First-principles data

clean Ru(0001) surface, band of the C-C stretch of CH3 bonded to C (one mode per cell) at the reacting site before the step Et* + H* → C2H6 (earlier: C2H6 dissociates at a bond to H), simulation cell of 1.0 nm²; r²SCAN+rVV10; mean length of the stretching bonds: 1.535 Å; Cartesian force constant between the bond's two atoms (along the bond): 15.5 eV/Å²
α-cristobalite SiO₂(101) with a single-silanol density of 4.9 nm⁻², band of the Si-O stretch of O bonded to Ir and Si (mixed with the rock of CH2 bonded to two C; 2 modes per cell) at the reacting site after the step O-H* + Ir(EtCp)(cod) → O-Ir(cod)* + EtCpH (cod = 1,5-cyclooctadiene), simulation cell of 1.6 nm²; GGA-PBEsol (remark: another conformer than in r2SCAN+rVV10; the product may have lower forms); mean length of the stretching bonds: 1.605 Å
clean Si(001)-(2×1) surface, band of the Si-H stretch of SiH bonded to Ge and two Si (one mode per cell) at the reacting site after the step SiH3Cl(g) → SiH2Cl* + H* (at the two atoms of one dimer (bare Si and bare Ge)), simulation cell of 2.4 nm²; GGA-PBEsol (remark: the product may have lower forms); mean length of the stretching bonds: 1.507 Å
β-Si₃N₄(0001) with surface densities of 6.0 nm⁻² for NH₂ and 6.0 nm⁻² for NH, band of the N-H stretch of hydrogen-bonded NH2 bonded to Si (one mode per cell) at the reacting site after the step N-HfCl2(NH2)* + NH3 → N-HfCl(NH2)2* + HCl (earlier: HfCl4 binds at N-H and loses Cl as HCl, then NH3 replaces the grafted group's Cl with NH2, releasing HCl), simulation cell of 1.5 nm²; rev-vdW-DF2 (remark: the product may have lower forms); mean length of the stretching bonds: 1.036 Å
amorphous InGaZnO₄ surface with 6.9 OH groups per nm², band of the O-H stretch of OH bonded to Ga and In (one mode per cell) at the reacting site after the step O-HfCl3* + H2O → O-HfCl2(OH)* + HCl (earlier: HfCl4 binds at O-H and loses Cl as HCl), simulation cell of 1.2 nm²; GGA-PBEsol (remark: one small patch, and a learned potential made the glass; other bonds also changed, which the equation doesn't show; the product may have lower forms); mean length of the stretching bonds: 0.977 Å
clean Mo(110) surface, band of the C-H stretch of CH3 bonded to C (the higher in wavenumber of 2 such; one mode per cell) at the reacting site before the step Et* → CH2=CH2* + H* (earlier: Et is adsorbed alone), simulation cell of 1.1 nm²; GGA-PBEsol; mean length of the stretching bonds: 1.101 Å
hydroxylated α-Al2O3(0001), with 15.3 bridging OH per nm², band of the O-H stretch of hydrogen-bonded OH bonded to two Al (3 modes per cell) at the reacting site after the step O-H* + SiCl4 → O-SiCl3* + HCl, 1.4 nm² cell; rev-vdW-DF2 (remark: the product may have lower forms); mean length of the stretching bonds: 0.971 Å
bare Ir(111), band of the C-H stretch of CH3 bonded to N (the lower in wavenumber of 2 such; 2 modes per cell) at the reacting site after the step SiMe3* → SiMe2* + Me* (earlier: SiMe3(NMe2) dissociates at its bond to NMe2), 1.0 nm² cell; rev-vdW-DF2 (remark: the product may have lower forms); mean length of the stretching bonds: 1.113 Å
hydroxylated monoclinic HfO2(-111), with 2.3 terminal OH and 2.3 bridging OH per nm², band of the antisymmetric C-H stretch of CH3 bonded to C (3 modes per cell) at the reacting site after the step O-H* + AlEt3 → O-AlEt2* + C2H6, 1.3 nm² cell; rev-vdW-DF2 (remark: the product may have lower forms); mean length of the stretching bonds: 1.104 Å